First-principles data

| formula | space group | method | remark | mixing enthalpy with respect to P-43m AlB3Sb4 and P-43m AlB3As4 [meV/atom] |
|---|---|---|---|---|
| AlB3Sb2As2 | Cmm2 | r2SCAN meta-GGA | doubtful: it includes the strain energy of another functional's geometry | 53.98 |